Simulation summary

Calculations on Ba replacing Gd (BaGd) (site 2 of 3) in Gd<sub>3</sub>SbO<sub>3</sub> (C2/m, no. 12) (16.7% Ba-doped) with GGA-PBEsol (remark: not the ground state) yield an electronic density of states near the Fermi level (within about 0.4 eV) of 0.124 states/eV per atom, a near-E<sub>F</sub> spin polarization of 2.76 %, a total magnetic moment per cell of 34.9 μ_B and a max. atomic spin moment m<sub>s</sub> of 6.832 μ_B.

With HISS, we obtain for Ru3NiAl4 (I4/mmm) (remark: doubtful) an electronic density of states near the Fermi level (within about 0.4 eV) of 0.262 states/eV per atom.

With r2SCAN+rVV10, we obtain for a substitutional Ni dopant (NiSb) in rhombohedral Sb (R-3m, no. 166) (sublattice concentration 1/32) an electronic density of states near the Fermi level (within about 0.4 eV) of 0.327 states/eV per atom.

With rev-vdW-DF2, we obtain for Ta replacing Ti (TaTi) in TiSi<sub>2</sub> (P3<sub>2</sub>12, no. 153) (sublattice concentration 1/9) an electronic density of states near the Fermi level (within about 0.4 eV) of 0.392 states/eV per atom.

Calculations on a substitutional Nb dopant (NbAg) in 2H-Ag (sublattice concentration 1/36) with mBEEF (remark: doubtful) yield an electronic density of states near the Fermi level (within about 0.4 eV) of 0.368 states/eV per atom.

Calculations on Sb substituting for Ta (site 2 of 4) in Ta4Nb4CN3 (P3m1) (1 in 16) with r²SCAN yield an electronic density of states near the Fermi level (within about 0.4 eV) of 0.426 states/eV per atom.

With TM, we obtain for ScZr5N6 (C2/m) an electronic density of states near the Fermi level (within about 0.4 eV) of 0.308 states/eV per atom.

Calculations on a neutral Cu vacancy (site 1 of 5) in YHfCu10 (Pmmm) (24-atom cell) with GGA-PBEsol yield an electronic density of states near the Fermi level (within about 0.4 eV) of 0.578 states/eV per atom.

Calculations on a neutral Zr monovacancy (VZr) in MoZr<sub>2</sub>B<sub>6</sub> (P6/mmm, no. 191) (27-atom host supercell) with LAK yield an electronic density of states near the Fermi level (within about 0.4 eV) of 0.274 states/eV per atom.

With HISS, we obtain for Rh substituting for Pd in A15 V3Pd (Pm-3n) (1 in 8) an electronic density of states near the Fermi level (within about 0.4 eV) of 0.700 states/eV per atom.

With r2SCAN+SOC, we obtain for neutral Ti on the Sb site (TiSb) in Ti<sub>4</sub>SiC<sub>2</sub>Sb (P-6m2, no. 187) (32-atom host supercell) an electronic density of states near the Fermi level (within about 0.4 eV) of 0.523 states/eV per atom.

With LDA, we obtain for ordered Sc<sub>2</sub>Co<sub>3</sub>In<sub>0.5</sub>Ga<sub>0.5</sub> (P-3m1, no. 164) (remark: doubtful) an electronic density of states near the Fermi level (within about 0.4 eV) of 1.251 states/eV per atom, a near-E<sub>F</sub> spin polarization of -6.26 % and a max. atomic spin moment m<sub>s</sub> of 0.100 μ_B.

With r2SCAN+rVV10, we obtain for a neutral B interstitial in Zr6CoAs2 (P31m) (27-atom cell) an electronic density of states near the Fermi level (within about 0.4 eV) of 0.655 states/eV per atom.

With SOGGA, we obtain for Mg15Rh3CuHg2 (C2/m) an electronic density of states near the Fermi level (within about 0.4 eV) of 0.433 states/eV per atom and an E<sub>mix</sub> (ref. Mg<sub>5</sub>RhCu and Mg<sub>5</sub>RhHg, both P4/mmm) of 2.784 meV/atom.

Calculations on V substituting for Ti (next to 8 Mn) in Ti4Mn3Fe (P4/mmm) (1 in 16) with r²SCAN (remark: doubtful) yield an electronic density of states near the Fermi level (within about 0.4 eV) of 0.793 states/eV per atom, a near-E<sub>F</sub> spin polarization of -58.01 %, a total magnetic moment per cell of 10.3 μ_B and a max. atomic spin moment m<sub>s</sub> of 2.271 μ_B.

Calculations on Sb replacing Se (SbSe) (site 4 of 5) in Pt<sub>3</sub>Zr<sub>2</sub>Se<sub>10</sub> (P-3m1, no. 164) (sublattice concentration 1/30) with r2SCAN+rVV10 yield an electronic density of states near the Fermi level (within about 0.4 eV) of 0.174 states/eV per atom.